At the rev-vdW-DF2 level, the Sr-Bi compound Sr2Bi3 [C2/m, No. 12] shows an electronic density of states near the Fermi level (within about 0.4 eV) of 0.410 states/eV per atom. At the LAK level, the La-Co-Zn-Ga compound LaCoZnGa2 [I-4m2, No. 119] shows a total magnetic moment per atom of 0.34 Bohr magnetons per atom.